[r2SCAN+rVV10] KAuGeS3 (P21/c): average electron effective mass = 1.90 m_0
[r²SCAN] RbInF₄·2H₂O (C2/c): average electron effective mass = 0.57 m_0